Calculated properties

CdCsN3O6 (space group R3), neutral N interstitial, 33-atom cell, from the pure elements by HSE06 => formation energy 2.56 eV
PdSe6Cl2 (space group P21/c), neutral Se vacancy (site 3 of 3), 36-atom cell, from the pure elements by r2SCAN+rVV10 => formation energy 0.78 eV
Cd8Se5Te3 (space group P3m1), neutral Se vacancy (site 5 of 5), 48-atom cell, from the pure elements by r2SCAN => formation energy 3.17 eV
V2Cr2GaSe8 (space group Imm2), neutral Se vacancy (next to 2 Cr and 1 V), 26-atom cell, from the pure elements by PET-OMat-S (machine-learned potential) => formation energy 2.38 eV
SnPdRh2 (space group I4/mmm), neutral Pd vacancy, 32-atom cell, from the pure elements by PBEsol => formation energy 1.15 eV
CoRuMg2Sb2 (space group C2/c), neutral Ru antisite on the Sb site, 24-atom cell, from the pure elements by PBEsol => formation energy 2.53 eV
MoWSe3Te (space group P-6m2), neutral Se vacancy (site 1 of 3), 48-atom cell, from the pure elements by HSE06 (remark: doubtful: it includes the strain energy of another functional's geometry) => formation energy 3.37 eV
SnSi4 (space group Cm), neutral Si interstitial, 30-atom cell, Sn-rich by r2SCAN+rVV10 => formation energy 3.18 eV
In3AgAuPtY3 (space group P3), neutral Y interstitial, 27-atom cell, from the pure elements by HSE06 (remark: doubtful: it includes the strain energy of another functional's geometry) => formation energy 4.05 eV
Au2BaO2 (space group I41/amd), neutral H at an interstitial site, 30-atom cell, from the pure elements by PBEsol => formation energy 0.52 eV
ZnCe2BaS5 (space group I4/mcm), neutral Ba antisite on the Ce site, 36-atom cell, from the pure elements by PBEsol => formation energy 0.23 eV
WNb2Se2Te4 (space group P3m1), neutral Nb vacancy (site 2 of 2), 36-atom cell, from the pure elements by r2SCAN (remark: doubtful: it includes the strain energy of another functional's geometry) => formation energy 2.32 eV
Ti2LaKO6 (space group C2/m), neutral O vacancy (4-fold site), 30-atom cell, from the pure elements by LDA (remark: doubtful: it includes the strain energy of another functional's geometry) => formation energy 6.37 eV
Zr12AgAl3 (space group P4/mmm), neutral Zr vacancy (site 2 of 5), 32-atom cell, from the pure elements by PET-OMat-S (machine-learned potential) => formation energy 2.06 eV
Al5Ni2PtCo2 (space group P4mm), neutral Al antisite on the Ni site (site 1 of 2), 40-atom cell, from the pure elements by r2SCAN+rVV10 (remark: doubtful: it includes the strain energy of another functional's geometry) => formation energy 1.97 eV
Cd5Rh2 (space group Pbam), neutral Cd vacancy (site 3 of 3), 28-atom cell, Rh-rich by PBEsol => formation energy 1.00 eV